Relaxed structures from a DFT study of Rh on Ta's site at the 1/2⟨111⟩ 71° mixed dislocation in Ta (Im-3m)

They can include metastable forms and reference structures, such as a clean host or a free molecule. Learned potentials proposed many of the starting structures, and made any amorphous part.

The defect in the dipole's cell (RhTa413), relaxed in PBEsol with the first 231 atoms held:
414
Lattice="30.8487 0 -0.4737 1.2608 27.9065 0.4453 0 0 8.5265" pbc="T T T"
Ta 14.874 15.332 0.028
Ta 7.152 10.682 0.148
Ta 10.999 13.112 0.087
Ta 7.092 15.407 0.147
Ta 19.155 22.257 0.098
Ta 10.897 8.396 0.165
Ta 3.28 12.8 0.208
Ta 23.549 24.294 0.231
Ta 4.018 3.467 0.433
Ta 8.194 5.916 0.442
Ta 27.9 21.998 0.473
Ta 8.321 1.388 0.553
Ta 12.544 3.618 0.685
Ta 25.194 19.517 0.75
Ta 13.573 13.009 0.996
Ta 13.613 17.757 0.997
Ta 17.624 19.985 0.979
Ta 9.647 20.142 1.04
Ta 5.534 22.376 1.026
Ta 13.698 22.417 1.038
Ta 1.227 24.447 0.955
Ta 9.606 24.735 1.019
Ta 5.402 26.893 0.951
Ta 6.077 8.172 1.098
Ta 9.707 10.812 1.052
Ta 5.829 12.969 1.112
Ta 9.69 15.467 1.05
Ta 5.74 17.719 1.105
Ta 21.946 22.139 1.067
Ta 17.883 24.565 1.094
Ta 13.751 26.983 1.077
Ta 1.963 15.114 1.179
Ta 1.703 19.909 1.154
Ta 26.382 24.253 1.28
Ta 2.677 1.157 1.415
Ta 6.875 3.611 1.431
Ta 30.835 22.162 1.491
Ta 11.108 1.388 1.567
Ta 11.217 5.923 1.664
Ta 31.465 17.425 1.678
Ta 27.564 19.526 1.82
Ta 8.526 8.387 1.937
Ta 16.213 17.662 1.913
Ta 20.225 19.872 1.871
Ta 4.061 24.584 1.924
Ta 8.203 26.988 1.936
Ta 12.26 10.707 1.957
Ta 8.401 13.1 2.016
Ta 12.291 15.434 1.957
Ta 8.356 17.796 2.011
Ta 4.319 20.026 2.043
Ta 12.322 20.127 1.968
Ta 16.417 22.349 1.992
Ta 8.263 22.433 1.974
Ta 12.353 24.729 1.994
Ta 4.626 10.489 2.079
Ta 4.515 15.278 2.082
Ta 24.877 21.99 2.094
Ta 20.705 24.43 2.068
Ta 16.543 26.885 2.065
Ta 5.258 5.752 2.266
Ta 29.218 24.302 2.327
Ta 5.515 1.293 2.397
Ta 9.711 3.66 2.478
Ta 13.907 1.295 2.568
Ta 22.75 19.713 2.738
Ta 30.013 19.743 2.659
Ta 2.568 26.757 2.815
Ta 10.998 13.112 2.929
Ta 14.874 15.332 2.871
Ta 10.988 17.809 2.925
Ta 14.983 20.069 2.899
Ta 2.786 22.284 2.927
Ta 19.155 22.257 2.94
Ta 10.982 22.448 2.926
Ta 6.848 24.683 2.892
Ta 10.978 27.022 2.926
Ta 10.897 8.396 3.007
Ta 7.152 10.682 2.99
Ta 7.092 15.407 2.989
Ta 3.157 17.596 3.046
Ta 6.974 20.103 2.959
Ta 15.106 24.668 2.965
Ta 3.28 12.8 3.051
Ta 23.549 24.294 3.073
Ta 4.018 3.467 3.275
Ta 8.194 5.916 3.284
Ta 27.9 21.998 3.315
Ta 8.321 1.388 3.396
Ta 12.544 3.618 3.527
Ta 25.193 19.517 3.592
Ta 13.573 13.009 3.838
Ta 13.613 17.757 3.839
Ta 17.624 19.985 3.821
Ta 1.227 24.447 3.798
Ta 5.402 26.893 3.793
Ta 6.078 8.172 3.94
Ta 9.707 10.812 3.894
Ta 9.69 15.466 3.893
Ta 5.74 17.719 3.947
Ta 9.647 20.142 3.882
Ta 21.946 22.139 3.909
Ta 5.534 22.376 3.869
Ta 13.698 22.417 3.88
Ta 17.883 24.565 3.937
Ta 9.606 24.735 3.861
Ta 13.751 26.983 3.919
Ta 5.829 12.969 3.954
Ta 1.963 15.114 4.021
Ta 1.703 19.909 3.996
Ta 26.382 24.253 4.122
Ta 2.677 1.157 4.257
Ta 6.875 3.611 4.273
Ta 30.835 22.162 4.333
Ta 11.108 1.388 4.409
Ta 11.216 5.923 4.506
Ta 31.465 17.425 4.52
Ta 27.564 19.526 4.662
Ta 20.225 19.872 4.714
Ta 8.527 8.387 4.779
Ta 12.26 10.707 4.799
Ta 12.291 15.434 4.799
Ta 16.213 17.662 4.755
Ta 12.322 20.127 4.81
Ta 16.417 22.349 4.834
Ta 8.263 22.433 4.816
Ta 4.061 24.584 4.767
Ta 12.353 24.729 4.836
Ta 8.203 26.988 4.778
Ta 4.626 10.489 4.921
Ta 8.401 13.1 4.858
Ta 4.515 15.278 4.924
Ta 8.356 17.796 4.853
Ta 4.319 20.026 4.885
Ta 24.877 21.99 4.937
Ta 20.705 24.43 4.911
Ta 16.543 26.885 4.907
Ta 5.258 5.752 5.108
Ta 5.515 1.293 5.239
Ta 29.218 24.302 5.169
Ta 9.711 3.66 5.32
Ta 13.907 1.295 5.41
Ta 30.013 19.743 5.501
Ta 22.75 19.713 5.581
Ta 14.874 15.332 5.713
Ta 14.984 20.069 5.741
Ta 6.848 24.683 5.734
Ta 2.568 26.757 5.657
Ta 10.897 8.396 5.849
Ta 7.152 10.682 5.833
Ta 10.999 13.113 5.771
Ta 7.092 15.407 5.831
Ta 10.988 17.809 5.767
Ta 6.974 20.103 5.801
Ta 2.786 22.284 5.769
Ta 19.155 22.257 5.782
Ta 10.982 22.448 5.768
Ta 15.106 24.668 5.807
Ta 10.978 27.022 5.768
Ta 3.28 12.8 5.893
Ta 3.157 17.596 5.889
Ta 23.549 24.295 5.915
Ta 4.018 3.467 6.117
Ta 8.194 5.916 6.127
Ta 8.321 1.388 6.238
Ta 27.899 21.998 6.158
Ta 12.544 3.618 6.369
Ta 25.194 19.517 6.434
Ta 1.227 24.447 6.64
Ta 5.402 26.893 6.635
Ta 9.707 10.812 6.736
Ta 13.573 13.009 6.68
Ta 9.69 15.467 6.735
Ta 13.613 17.757 6.681
Ta 17.624 19.985 6.663
Ta 9.647 20.142 6.724
Ta 5.534 22.376 6.711
Ta 13.698 22.417 6.722
Ta 9.606 24.735 6.703
Ta 6.077 8.172 6.782
Ta 5.829 12.969 6.796
Ta 5.74 17.719 6.789
Ta 1.703 19.909 6.838
Ta 21.946 22.139 6.751
Ta 17.883 24.565 6.779
Ta 13.751 26.983 6.761
Ta 1.963 15.114 6.864
Ta 26.382 24.253 6.964
Ta 2.677 1.157 7.099
Ta 6.875 3.611 7.115
Ta 30.835 22.162 7.175
Ta 11.108 1.388 7.251
Ta 11.217 5.923 7.347
Ta 31.465 17.425 7.362
Ta 27.564 19.526 7.504
Ta 8.527 8.387 7.621
Ta 12.26 10.707 7.641
Ta 12.291 15.434 7.642
Ta 16.213 17.662 7.598
Ta 20.225 19.872 7.555
Ta 4.061 24.584 7.609
Ta 8.203 26.988 7.62
Ta 8.401 13.1 7.7
Ta 8.356 17.796 7.695
Ta 4.319 20.026 7.727
Ta 12.322 20.127 7.653
Ta 16.417 22.349 7.676
Ta 8.263 22.433 7.659
Ta 12.353 24.729 7.678
Ta 16.543 26.885 7.75
Ta 4.626 10.49 7.763
Ta 4.515 15.278 7.767
Ta 24.877 21.99 7.778
Ta 20.705 24.43 7.752
Ta 5.258 5.752 7.95
Ta 29.218 24.303 8.01
Ta 5.515 1.293 8.081
Ta 9.712 3.66 8.162
Ta 13.907 1.295 8.252
Ta 30.014 19.743 8.343
Ta 22.751 19.713 8.422
Ta 2.568 26.757 8.5
Ta 10.988 17.809 8.61
Ta 6.974 20.103 8.643
Ta 14.983 20.069 8.584
Ta 2.786 22.284 8.612
Ta 10.982 22.448 8.611
Ta 6.848 24.683 8.577
Ta 15.106 24.668 8.65
Ta 10.978 27.022 8.611
Ta 3.157 17.596 8.731
Ta 22.344 0.933 -0.165
Ta 18.216 3.35 -0.181
Ta 30.35 10.192 -0.193
Ta 30.262 14.942 -0.198
Ta 26.485 3.177 -0.097
Ta 22.406 5.511 -0.13
Ta 30.552 5.539 -0.116
Ta 26.43 7.774 -0.133
Ta 18.467 7.926 -0.056
Ta 22.486 10.142 -0.09
Ta 26.403 12.447 -0.129
Ta 22.52 14.896 -0.085
Ta 30.69 1.022 -0.036
Ta 14.782 10.531 0.032
Ta 18.663 12.706 -0.029
Ta 3.539 8.004 0.232
Ta 19.364 26.752 0.203
Ta 27.772 26.525 0.361
Ta 16.732 1.162 0.709
Ta 25.113 0.895 0.833
Ta 20.989 3.242 0.783
Ta 25.102 5.48 0.835
Ta 16.944 5.656 0.82
Ta 29.12 7.809 0.788
Ta 25.098 10.091 0.834
Ta 28.997 12.5 0.769
Ta 25.092 14.794 0.829
Ta 28.939 17.229 0.767
Ta 29.239 3.233 0.865
Ta 21.126 7.846 0.862
Ta 17.315 10.37 0.937
Ta 21.218 12.578 0.877
Ta 17.432 15.197 0.94
Ta 21.311 17.377 0.881
Ta 13.342 8.197 1.019
Ta 2.086 10.318 1.183
Ta 22.187 26.617 1.189
Ta 2.457 5.629 1.301
Ta 30.577 26.622 1.362
Ta 19.553 1.03 1.688
Ta 15.393 3.483 1.69
Ta 27.727 10.111 1.746
Ta 27.688 14.807 1.742
Ta 27.886 0.931 1.823
Ta 23.742 3.197 1.765
Ta 27.815 5.485 1.784
Ta 19.688 5.572 1.767
Ta 23.773 7.787 1.806
Ta 19.89 10.238 1.847
Ta 23.804 12.465 1.8
Ta 19.974 15.048 1.847
Ta 23.832 17.201 1.799
Ta 15.872 8.039 1.886
Ta 16.121 12.858 1.907
Ta 0.725 12.633 2.148
Ta 0.923 7.887 2.183
Ta 24.985 26.527 2.19
Ta 1.18 3.331 2.306
Ta 30.262 14.943 2.645
Ta 22.344 0.937 2.679
Ta 26.477 3.191 2.744
Ta 18.22 3.352 2.662
Ta 22.395 5.491 2.706
Ta 30.55 5.541 2.728
Ta 14.152 5.773 2.692
Ta 26.455 7.774 2.702
Ta 22.477 10.163 2.746
Ta 30.347 10.19 2.65
Ta 26.398 12.434 2.712
Ta 26.385 17.098 2.706
Ta 30.688 1.022 2.806
Ta 18.483 7.928 2.785
Ta 18.664 12.706 2.815
Ta 22.519 14.894 2.758
Ta 18.781 17.537 2.82
Ta 14.783 10.53 2.875
Ta 19.365 26.753 3.046
Ta 3.538 8.004 3.075
Ta 27.772 26.527 3.205
Ta 16.734 1.164 3.552
Ta 21 3.258 3.636
Ta 29.104 7.811 3.64
Ta 28.996 12.501 3.61
Ta 28.939 17.23 3.608
Ta 25.113 0.898 3.674
Ta 29.237 3.236 3.706
Ta 25.096 5.497 3.681
Ta 16.949 5.658 3.662
Ta 21.146 7.848 3.708
Ta 25.087 10.078 3.678
Ta 21.222 12.569 3.725
Ta 25.093 14.792 3.67
Ta 21.311 17.376 3.724
Ta 17.315 10.369 3.778
Ta 17.434 15.196 3.782
Ta 13.341 8.197 3.86
Ta 2.083 10.318 4.025
Ta 22.188 26.62 4.031
Ta 2.454 5.629 4.144
Ta 30.577 26.622 4.203
Ta 19.555 1.032 4.53
Ta 15.394 3.483 4.531
Ta 23.74 3.207 4.605
Ta 27.81 5.491 4.623
Ta 19.699 5.575 4.608
Rh 23.774 7.793 4.627
Ta 27.719 10.108 4.586
Ta 23.801 12.461 4.641
Ta 27.688 14.808 4.585
Ta 23.832 17.2 4.641
Ta 27.886 0.931 4.666
Ta 15.872 8.039 4.73
Ta 19.896 10.241 4.685
Ta 16.121 12.858 4.749
Ta 19.976 15.043 4.688
Ta 0.92 7.887 5.026
Ta 0.725 12.633 4.99
Ta 24.985 26.528 5.032
Ta 1.179 3.332 5.147
Ta 22.345 0.935 5.521
Ta 18.22 3.352 5.504
Ta 14.153 5.772 5.533
Ta 26.415 7.777 5.549
Ta 30.348 10.191 5.492
Ta 26.397 12.435 5.547
Ta 30.261 14.941 5.487
Ta 26.384 17.098 5.547
Ta 30.688 1.024 5.648
Ta 26.476 3.191 5.578
Ta 22.414 5.528 5.551
Ta 30.55 5.54 5.569
Ta 18.484 7.928 5.617
Ta 22.495 10.132 5.593
Ta 22.52 14.894 5.601
Ta 14.784 10.531 5.717
Ta 18.663 12.707 5.657
Ta 18.781 17.537 5.663
Ta 3.539 8.004 5.917
Ta 19.363 26.752 5.889
Ta 27.771 26.528 6.046
Ta 16.735 1.163 6.393
Ta 25.114 0.899 6.516
Ta 29.237 3.235 6.548
Ta 20.999 3.256 6.47
Ta 25.115 5.46 6.526
Ta 16.948 5.658 6.502
Ta 29.104 7.81 6.474
Ta 25.108 10.112 6.524
Ta 28.995 12.5 6.452
Ta 25.094 14.792 6.512
Ta 28.939 17.229 6.451
Ta 21.103 7.847 6.552
Ta 17.316 10.368 6.62
Ta 21.222 12.567 6.562
Ta 17.433 15.198 6.623
Ta 21.31 17.376 6.566
Ta 13.343 8.197 6.702
Ta 2.084 10.317 6.866
Ta 22.186 26.619 6.872
Ta 2.456 5.63 6.985
Ta 30.576 26.624 7.045
Ta 19.555 1.032 7.374
Ta 23.736 3.197 7.444
Ta 15.393 3.482 7.373
Ta 19.692 5.567 7.447
Ta 23.772 7.788 7.449
Ta 27.725 10.108 7.425
Ta 27.69 14.811 7.427
Ta 27.888 0.928 7.508
Ta 27.818 5.488 7.464
Ta 19.887 10.242 7.526
Ta 23.8 12.466 7.482
Ta 19.976 15.043 7.532
Ta 23.831 17.201 7.483
Ta 15.869 8.039 7.572
Ta 16.122 12.858 7.591
Ta 0.726 12.633 7.831
Ta 0.919 7.887 7.87
Ta 24.985 26.526 7.874
Ta 1.18 3.332 7.989
Ta 14.15 5.772 8.376
Ta 26.385 17.099 8.39
Ta 18.781 17.537 8.505
